DFT results

crystal & symmetry & system & theory & remark & result \\
\hline
GaPdHf & P-62c & geometry optimized at the r²SCAN level & r²SCAN+SOC + Boltzmann transport with a constant relaxation time & the same calculation in r2SCAN missed its lab check on Hall coefficients for a constant mean free path; so anisotropic that a polycrystal's value can lie far from the mean & low-field Hall coefficient R0 for H ∥ a at T = 295 K -13.5 ×10⁻¹⁰ m³/C; ordinary Hall coefficient R0 in the low-field limit (T = 295 K, H ∥ c, negative for electrons) -11.4 ×10⁻¹⁰ m³/C; orientationally averaged weak-field ordinary Hall coefficient at 295 K -12.8 ×10⁻¹⁰ m³/C \\
Pd2LuGe & Pnma & crystal structure from r²SCAN, lattice constants ordered c < b < a & HSE06 + Boltzmann transport with a constant mean free path & the same calculation in r2SCAN missed its lab check & low-field Hall coefficient R0 for H ∥ a at T = 295 K -1.33 ×10⁻¹⁰ m³/C; ordinary low-field Hall coefficient RH for B ∥ b at 295 K (negative for electrons) -3.26 ×10⁻¹⁰ m³/C; ordinary Hall coefficient R0 in the low-field limit (T = 295 K, H ∥ c, negative for electrons) -13.1 ×10⁻¹⁰ m³/C; orientationally averaged weak-field ordinary Hall coefficient at 295 K -5.89 ×10⁻¹⁰ m³/C \\